First-principles data

Task: estimate the HSE06 hybrid DFT result for Sr2CuSb [Fm-3m] (on the lattice of Sr2AuSb).
Answer: calculated min. direct gap 0.586 eV

Task: estimate the B3LYP result for Ba3Hf2S7 [I4/mmm] (+2.4% shear strain between [110] and [001]).
Answer: calculated min. direct gap 2.195 eV